Simulation summary

antiparallel bilayer of GaSe-type AlSe on ZrS2 in AbC CbbC stacking, stacking listed bottom to top, anions in uppercase, layers strained to a common in-plane lattice constant
functional: HSE06-D3(BJ) on r2SCAN+rVV10 geometries
remark: not checked against measurements; sensitive to the layer spacing, which this method didn't relax
energy relative to AbC AccA stacking: 100.92 meV per unit cell